DFT results

- LaZr2NiN4 [Cmcm], Co substituting for Ni, 1 in 4: PBEsol substitution energy -0.03 eV
- HfSnPt₂Se₈ (hafnium tin platinum selenide) [P2/m], Cr dopant on a Pt site (site 2 of 2), 1 in 4: vdW-DF2 (remark: doubtful: it includes the strain energy of another functional's geometry) substitution energy -0.98 eV
- Sn3PtS6Te2 [Cm], Ga substituting for Sn (next to 4 S and 2 Te), 1 in 12: r2SCAN substitution energy 0.12 eV
- titanium(IV) sulfide [I4₁/amd], Mo dopant on a Ti site, 1 in 8: r2SCAN substitution energy 2.84 eV
- WTi2SiC4 [P3m1], Mo substituting for W, 1 in 4: optB86b-vdW (remark: doubtful: it includes the strain energy of another functional's geometry) substitution energy -0.16 eV
- ilmenite cadmium metastannate [R-3], Al dopant on a Cd site, 1 in 8: HSE06 (remark: doubtful: it includes the strain energy of another functional's geometry) substitution energy -2.07 eV
- Co₃CuAl₄ intermetallic [P4/mmm], Ga dopant on an Al site (13-fold site), 1 in 16: HSE06 (remark: doubtful: it includes the strain energy of another functional's geometry) substitution energy 0.60 eV
- NiAs-type aluminium phosphide, Si dopant on a P site, 1 in 24: PET-MAD-S 1.6 (machine-learned potential) substitution energy 1.93 eV
- SrHf₂N₃ (strontium hafnium nitride) [C2/m], P dopant on a N site (4-fold site), 1 in 15: PBEsol substitution energy 2.76 eV
- MnCo₂Ge (manganese cobalt germanide) [Fm-3m], Ag dopant on a Mn site, 1 in 8: r2SCAN (remark: doubtful: the cells may be in different spin or electronic states, so their differences needn't come from the stated change) substitution energy 2.65 eV
- BZO [I4/mcm], Y dopant on a Ba site, 1 in 8: PBEsol substitution energy 1.27 eV
- SrCa₂Zn₂ intermetallic [P4/mbm], Mg dopant on a Zn site, 1 in 12: AM05 (remark: doubtful: it includes the strain energy of another functional's geometry) substitution energy 0.24 eV
- Rh₄ZnGe₂ (rhodium zinc germanide) [P4/mmm], In dopant on a Zn site, 1 in 4: r2SCAN substitution energy 1.09 eV
- Zr₆RhSn intermetallic [Pm-3], Au dopant on a Rh site, 1 in 4: r2SCAN substitution energy -0.44 eV
- Y₂InAlN₄ (yttrium indium aluminum nitride) [Pm], Pb dopant on an Al site, 1 in 4: HSE06 (remark: doubtful: it includes the strain energy of another functional's geometry) substitution energy 3.70 eV
- dimagnesium silicate [Fd-3m], Pt dopant on a Mg site, 1 in 16: PBEsol substitution energy 7.45 eV
- Hf₃Zn₃N (hafnium zinc nitride) [Fd-3m], Sb dopant on a Hf site, 1 in 12: r²SCAN+SOC (remark: doubtful: it includes the strain energy of another functional's geometry) substitution energy 2.90 eV
- NbGe2 [P3212], Bi substituting for Ge, 1 in 18: AM05 (remark: doubtful: it includes the strain energy of another functional's geometry) substitution energy 1.89 eV
- Cu₂C₃S₃ [P-1], Zn dopant on a Cu site (site 3 of 3), 1 in 8: SevenNet-0 (machine-learned potential) (remark: doubtful: it relaxed to a cell whose proportions differ from the given one's by over 8%) substitution energy -0.49 eV
- AlB2-type scandium diboride, Na dopant on a Sc site, 1 in 8: PET-OMat-S (machine-learned potential) substitution energy 4.19 eV
- TaMn₄Rh intermetallic [F-43m], Ru dopant on a Rh site, 1 in 4: HSE06 substitution energy 0.09 eV
- ScVAu₄ intermetallic [P4/mmm], Zn dopant on an Au site (next to 5 Au, 4 Sc and 1 V), 1 in 16: PET-OMat-S (machine-learned potential) substitution energy 0.49 eV
- Mg₄Ag₃Ga intermetallic [P4/mmm], Cd dopant on an Ag site (site 2 of 2), 1 in 12: optB86b-vdW (remark: doubtful: it includes the strain energy of another functional's geometry) substitution energy 0.32 eV
- SrRhPF [P4/nmm], Ga substituting for Rh, 1 in 8: MACE-MPA-0 (machine-learned potential) substitution energy 1.27 eV
- InGa₂Al₃Sb₆ (indium gallium aluminum antimonide) [Cm], Hg dopant on a Ga site (site 2 of 2), 1 in 6: BLYP (remark: doubtful: it includes the strain energy of another functional's geometry) substitution energy 0.77 eV
- Hf₂Zr₂S₃Se₅ [Pm], Ta dopant on a Zr site (next to 1 S and 5 Se), 1 in 4: MS1 (remark: doubtful: it includes the strain energy of another functional's geometry) substitution energy 2.30 eV
- MgZn2SSe2 [Imm2], As substituting for Se (next to 4 Zn), 1 in 10: HSE06 (remark: doubtful: it includes the strain energy of another functional's geometry) substitution energy 2.54 eV
- Cu2In3 [P-3m1], Sn substituting for In (11-fold site), 1 in 18: r²SCAN+D3(BJ) substitution energy 0.33 eV
- TaMo₃Se₇Te [P3m1], P dopant on a Te site, 1 in 4: HSE06+D3(BJ) (remark: doubtful: the cells may differ in a second way, such as a distortion that only some of them made, so their differences needn't come from the stated change) substitution energy 0.73 eV
- hexagonal YGaO₃ [P6₃cm], P dopant on a Ga site, 1 in 6: r2SCAN substitution energy 2.25 eV
- Cs₂Tl₃Br₅ (cesium thallium bromide) [C2/m], Pb dopant on a Tl site (6-fold site), 1 in 9: PBEsol substitution energy 1.39 eV
- Cd₃Hg₂Te₅ (cadmium mercury telluride) [Cm], Sb dopant on a Te site (site 2 of 5), 1 in 15: AM05 (remark: doubtful: it includes the strain energy of another functional's geometry) substitution energy 1.27 eV